PET-MAD-S 1.6 (machine-learned potential) run on CuPdAu₁₀ (C2/m, monoclinic) finished: energy of mixing ΔE_mix (reference states: PdAu₅ and CuAu₅, both in space group Cmmm) = 2.321 meV atom⁻¹